Computed values

- am-InGaZnO4, O atom (bonded to 1 In, 1 Ga and 2 Zn; 2.85 Å from the defect) at an O vacancy holding one H (charge -1; as H on metal; the missing O was bonded to 1 In, 1 Ga and 1 Zn; nearest metals In at 1.8 Å, Zn at 1.9 Å, Ga at 2.1 Å, In at 2.7 Å and In at 3.5 Å): LAK on r²SCAN geometries (remark: such values missed their lab check; a learned potential made the glass; it may ionize in a larger cell; metals trap two of the electrons, and in HSE06 such forms are almost never as stable as charge +1) electric quadrupole coupling constant C_Q of the O-17 nucleus -1.13 MHz